Na2YAgI2Br4 (P1) / DFT (LDA) (remark: doubtful: the cell and its end members may not have kept one structure) / enthalpy of mixing ΔH_mix from the R3 end members Na2YAgI6 and Na2YAgBr6: -2.264 meV atom⁻¹